When the first intermediate in the aqueous cleavage of the Ge-Ge bond of Ge(OGeH3)(GeH3)2-GeH3 (a cluster model of germanium under its native oxide) by water (3 further explicit waters, in pure water, associative path; at this point: adduct) is calculated with ωB97M-V/SMD//B3LYP-D4, the Ge-Ge WBO (bond to leaving group) is 0.76, the partial charge on the central Ge from IAO population analysis is 0.61 e and the IAO partial charge of the leaving germanium atom is 0.04 e. When gallium replacing silicon (Ga_Si) in RuSi (space group #221) (chemical-potential range limited by precipitation of the pure elements or by vacancies forming spontaneously, without other compounds as competing phases) is calculated with PBEsol on r²SCAN geometries (remark: not checked against measurements; may not be converged with the cell's size), the heat of solution of bulk gallium at the Ru-rich limit is -0.56 eV and the heat of solution of bulk gallium at the Si-rich limit is 0.36 eV. When the zirconium–gallium complex (Zr_Al–Ga_Al) in alpha-Al2O3 (charge 0, spin 1/2, about C1 symmetry, nucleus: Zr with 6 O at 2.00 to 2.19 Å, part of the defect and with the most spin) is calculated with PBEsol on HSE06 geometries (remark: hardly checked against measurements for such a metal; this charge is never the stable one; much of the isotropic part may be the PAW potential's error; the isotropic part is numerically unsure by about 3 MHz; the orbital term is left out, and may be large; the isotropic part lacks core polarization), the isotropic hyperfine parameter a for zirconium-91 is 94.6 MHz. We ran LAK on r²SCAN geometries on an O atom (bonded to 3 Ga; 2.60 Å from the defect) at interstitial H (charge -1; as a hydroxyl; nearest metals Ga at 2.4 Å, Ga at 2.6 Å, In at 2.7 Å, Ga at 2.9 Å and In at 2.9 Å) in amorphous In-Ga oxide (In:Ga = 1:2) (remark: such values missed their lab check; a learned potential made the glass; metals trap two of the electrons, and in HSE06 such forms are almost never as stable as charge +1; includes a lasting rearrangement of the glass) and found that its NQCC C_Q for ¹⁷O is 5.74 MHz. We ran a mean-field microkinetic model on optB88-vdW//rev-vdW-DF2 (worse than guessing on published processes) on Ir growth on the Ir(100) surface by thermal ALD with CpIr(CO)2/O2/H2 cycles (doses: 10 Pa for 2 s then 100 Pa for 10 s then 100 Pa for 10 s, with 5 s purges) (remark: this model missed its lab check; the precursor already loosens a ligand as it lands; the model has no sink for the precursor's carbon, so any that stays limits growth; no sign that the precursor is stable; near this end, the outcome rests on a by-product's vapour pressure, which is very unsure) and found that its maximum ALD window temperature in a 50–400 °C scan is 400 °C. When an O atom (bonded to 2 In and 1 Ga at 1.83 to 2.12 Å) in amorphous In-Ga-Zn oxide (In:Ga:Zn = 4:1:1) (defect-free, quenched sample 6) is calculated with LAK on r²SCAN geometries (remark: such values missed their lab check; a learned potential made the glass), the NQCC C_Q for ¹⁷O is 5.81 MHz. When a short-circuited thin-film capacitor of (001)-oriented P4mm PbTiO3 contacted by the SrO planes of two SrRuO3(001) electrodes (17 cation planes thick, ending in TiO2, cubic perovskite SrRuO3 strained to fit the film, abrupt single-domain model, with Al in place of all the outermost cations at its top interface, polarized toward the top interface, reached by spontaneous reversal from the opposite polarity) is calculated with TASK on r²SCAN+rVV10 geometries (remark: not checked against measurements; sensitive to spin; carriers spilled into the film in r2SCAN+rVV10, so barriers and fields reflect a pinned band edge, not the interface; sensitive to spin in the reference capacitor; a band edge is near the Fermi level in r2SCAN+rVV10, so carriers may spill into the film in the reference capacitor), the shift of the top interface's electron barrier from the stoichiometric interface's (with the stoichiometric capacitor polarized the opposite way) is -0.40 eV. We ran PBEsol on HSE06 geometries on Na on Mg's site next to a vacancy of Mg in MgO (space group Fm-3m) (charge -1, spin 1, about C2v symmetry, nucleus: O with 5 Mg at 2.02 to 2.07 Å, 3.08 Å from the atom with the most spin, mean of 2 alike) and found that its ¹⁷O isotropic hyperfine coupling constant is -2.65 MHz, its A_dip(¹⁷O) (A∥ = A_iso + 2A_dip) is -7.03 MHz, its quadrupolar coupling constant χ of oxygen-17 is 1.08 MHz and its net spin within the atom's Voronoi cell is 0.110 electrons.